DFT results

Compound, Space group, Theory, Remark, Magnetic moment [μB/atom]
orthorhombic titanium tin antimonide (TiSnSb), "Fddd, orthorhombic", PBE, -, 0.0
monoclinic B3LuO6, "P2_1, monoclinic", PBE, -, 0.0
hexagonal lanthanum silver silicide (LaAgSi), "P-6m2, hexagonal", r2SCAN, -, 0.0
triclinic lutetium indium zirconium oxide (Lu2In2Zr3O12), "P1, triclinic", r2SCAN, -, 0.0
hexagonal BaO6PbTe, "P6_322, hexagonal", r2SCAN, -, 0.0
L21 Co2GaZr, -, PBE, -, 0.2
monoclinic ordered SrZr0.5Ti0.5Se3, "P2_1/m, monoclinic", r2SCAN+D3, -, 0.0
NaCaCrO3, Fddd, r2SCAN+U, the magnetic order is undecided, 0.5
Cu4V2O9, P-1, r2SCAN, -, 0.0
monoclinic BClF4O2, "Cc, monoclinic", r2SCAN+rVV10, -, 0.0
trigonal lithium cobalt fluoride (Li5Co2F12), "P312, trigonal", r2SCAN+U, the magnetic order is undecided, 0.0
tetragonal I, "P4_12_12, tetragonal", PBE, -, 0.0
monoclinic sodium iron oxide (NaFe2O3), "C2, monoclinic", r2SCAN+U, -, 0.0
hexagonal indium protactinium fluoride (InPaF6), "P-6, hexagonal", r2SCAN, -, 0.0
orthorhombic Eu-Pt-In compound EuPt2In, "Pnma, orthorhombic", PBE, -, 1.7
CsPbCl3, R-3, r2SCAN+rVV10, -, 0.0
Bi4CuCoO8, P4cc, r2SCAN+U, -, 0.1
Li3SbS4, R3c, r2SCAN, -, 0.0
cubic sodium nickel hydride (NaNiH3), "Pm-3m, cubic", r2SCAN+rVV10, -, 0.0
SbCl3F2, P63/mmc, r2SCAN+D4, -, 0.0
CaFe5As3, P21/m, r2SCAN, -, 1.0
trirutile CoO6Sb2, -, r2SCAN+U+rVV10, -, 0.0
monoclinic Na3O4RbSi, "C2/c, monoclinic", r2SCAN, -, 0.0
tetragonal Cr-Pt-Cu-Zn compound CrPt4CuZn4, "P4mm, tetragonal", PBE, -, 0.0
3R-In2S4Zn, -, r2SCAN+rVV10, -, 0.0
tetragonal ClFPb, "P4_2/mmc, tetragonal", HSE06, -, 0.0
C14 TiZn2, -, r2SCAN, -, 0.5
hexagonal sodium chromium niobium oxide (Na5Cr2Nb3O10), "P-6m2, hexagonal", r2SCAN, -, 0.0
tetragonal tantalum osmium boride (Ta5OsB4), "P4/mnc, tetragonal", PBE, -, 0.0
tetragonal cesium sodium tantalum selenide (CsNa2TaSe4), "I-42m, tetragonal", r2SCAN+rVV10, -, 0.0
Al3O3N, Pm-3m, r2SCAN+rVV10, -, 0.0
hexagonal vanadium chromium hydride (VCr2H5), "P6_3/mmc, hexagonal", r2SCAN, -, 0.0